DFT results

compound  space group  theory  result  experiment
rhombohedral In3Ga2P2As3  R3m  PBE  elastic constant C44 27.62 GPa  -
rhombohedral cadmium gallate (CdGa2O4)  R3m  MACE-MPA-0 (machine-learned potential)  elastic constant C44 24.33 GPa; highest zone-centre vibration of the computed cell 662.9 cm⁻¹; Poisson's ratio (Hill average) 0.357; longitudinal speed of sound in a polycrystal 5.279 km/s; transverse speed of sound in a polycrystal 2.490 km/s; elastic Debye temperature 359.5 K  -
CeLaH4  R-3m  PET-OMat-S (machine-learned potential)  elastic constant C44 24.60 GPa  -
hexagonal Mg4AsBr3Cl2  P-62m  PET-OMAD-S+D3(BJ) (machine-learned potential)  elastic constant C44 17.21 GPa; highest zone-centre vibration of the computed cell 323.2 cm⁻¹; energy of mixing from Mg4AsCl5 and Mg4AsBr5 in the P-62m structure -11.31 meV/atom; Poisson's ratio (Hill average) 0.371; longitudinal speed of sound in a polycrystal 3.916 km/s; transverse speed of sound in a polycrystal 1.772 km/s  -
rhombohedral Sn2CGe  R3m  MACE-MPA-0 (machine-learned potential)  elastic constant C44 23.20 GPa; Poisson's ratio (Hill average) 0.347; Vickers hardness (empirical estimate) 3.766 GPa  -
hexagonal Be3Y2As4  P-6m2  PBEsol  elastic constant C44 23.18 GPa; highest zone-centre vibration of the computed cell 673.0 cm⁻¹  -
zircon-type YAsO4  I41/amd  SevenNet-l3i5 (machine-learned potential)  elastic constant C44 56.17 GPa; Poisson's ratio (Hill average) 0.315; longitudinal speed of sound in a polycrystal 6.469 km/s; transverse speed of sound in a polycrystal 3.362 km/s; elastic Debye temperature 468.8 K  -
VWN2  P-6m2  MACE-MPA-0 (machine-learned potential)  elastic constant C44 111.7 GPa; Poisson's ratio (Hill average) 0.313  -
rhombohedral Cs2CdS2O6  R-3m  SevenNet-l3i5+D3(BJ) (machine-learned potential)  elastic constant C44 15.40 GPa; highest zone-centre vibration of the computed cell 891.0 cm⁻¹; Poisson's ratio (Hill average) 0.284; longitudinal speed of sound in a polycrystal 3.462 km/s; transverse speed of sound in a polycrystal 1.901 km/s; elastic Debye temperature 240.6 K  -
trigonal CoAgSb2  P-3m1  SevenNet-0 (machine-learned potential)  elastic constant C44 21.77 GPa; Poisson's ratio (Hill average) 0.382; longitudinal speed of sound in a polycrystal 3.943 km/s; transverse speed of sound in a polycrystal 1.721 km/s; elastic Debye temperature 210.4 K  -
rhombohedral InAlGa2O6  R3  SevenNet-l3i5 (machine-learned potential)  elastic constant C44 69.71 GPa; highest zone-centre vibration of the computed cell 647.3 cm⁻¹; energy of mixing from InGa3O6 and InAl3O6 in the R3 structure -0.226 meV/atom; Poisson's ratio (Hill average) 0.310; longitudinal speed of sound in a polycrystal 7.029 km/s; transverse speed of sound in a polycrystal 3.686 km/s  -
tetragonal Cd5S2Se2Te  I-4m2  Stillinger-Weber (force field)  elastic constant C44 35.45 GPa; Poisson's ratio (Hill average) 0.259; longitudinal speed of sound in a polycrystal 4.138 km/s; transverse speed of sound in a polycrystal 2.359 km/s; elastic Debye temperature 258.1 K  -
InGaNSb  P3m1  PET-OMat-S (machine-learned potential)  elastic constant C44 13.85 GPa  -
tetragonal BaRh2AsP  I4mm  PET-MAD-S 1.6 (machine-learned potential)  elastic constant C44 27.14 GPa; Poisson's ratio (Hill average) 0.276; longitudinal speed of sound in a polycrystal 4.215 km/s; transverse speed of sound in a polycrystal 2.344 km/s; elastic Debye temperature 283.0 K  -
tetragonal Fe2NiO3  I4/mmm  PET-OMat-S (machine-learned potential)  elastic constant C44 55.49 GPa  -
trigonal Hf3CN2  P-3m1  PET-OMat-S (machine-learned potential)  elastic constant C44 171.9 GPa  -
half-Heusler TiNiSi  -  PBEsol  elastic constant C44 109.3 GPa; Poisson's ratio (Hill average) 0.254; longitudinal speed of sound in a polycrystal 7.565 km/s; transverse speed of sound in a polycrystal 4.342 km/s; elastic Debye temperature 596.0 K  -
rhombohedral Sc2Al5InO12  R3  MACE-MPA-0 (machine-learned potential)  elastic constant C44 95.66 GPa; highest zone-centre vibration of the computed cell 725.4 cm⁻¹; energy of mixing from ScIn3O6 and ScAl3O6 in the R3 structure 23.85 meV/atom; Poisson's ratio (Hill average) 0.270; longitudinal speed of sound in a polycrystal 8.511 km/s; transverse speed of sound in a polycrystal 4.780 km/s  -
anatase titania  -  rigid-ion Morse (force field)  elastic constant C44 74.15 GPa; Poisson's ratio (Hill average) 0.315; longitudinal speed of sound in a polycrystal 8.745 km/s; transverse speed of sound in a polycrystal 4.549 km/s; elastic Debye temperature 673.2 K  TiO2 (rutile, P42/mnm): Poisson's ratio = 0.29 (isotropic polycrystalline average), longitudinal speed of sound = 9.26 km/s (polycrystal, Hill average from single-crystal data), transverse speed of sound = 5.138 km/s (single crystal, 298 K, Hill average from single-crystal constants, ultrasonic pulse), Debye temperature = 760 K
rhombohedral potassium bismuthate (KBiO3)  R-3  PBEsol+D3  elastic constant C44 19.82 GPa; highest zone-centre vibration of the computed cell 541.8 cm⁻¹; Poisson's ratio (Hill average) 0.320; longitudinal speed of sound in a polycrystal 3.976 km/s; transverse speed of sound in a polycrystal 2.046 km/s; elastic Debye temperature 263.7 K  -
α-magnesium hydride  -  PBEsol  elastic constant C44 36.65 GPa; Poisson's ratio (Hill average) 0.240; longitudinal speed of sound in a polycrystal 8.112 km/s; transverse speed of sound in a polycrystal 4.742 km/s; elastic Debye temperature 726.6 K  -
Co3Ag3Cu3In2Pd  P3m1  MACE-MPA-0 (machine-learned potential)  elastic constant C44 21.93 GPa; highest zone-centre vibration of the computed cell 252.2 cm⁻¹; energy of mixing from CoAgCuIn and CoAgCuPd in the P3m1 structure -34.17 meV/atom; Poisson's ratio (Hill average) 0.361; longitudinal speed of sound in a polycrystal 3.898 km/s; transverse speed of sound in a polycrystal 1.818 km/s  -
Pt3Pd2  R-3m  MACE-MPA-0 (machine-learned potential)  elastic constant C44 44.96 GPa  -
CaAl2PbSi  P3m1  PET-OMAD-S (machine-learned potential)  elastic constant C44 14.41 GPa  -